Calculated properties

2H-molybdenum(IV) sulfide, titanium at an interstitial site (Ti_i) | r2SCAN+rVV10 (remark: this charge state isn't settled) | nearest-neighbour Ti–S distance, charge state 0 2.33 Å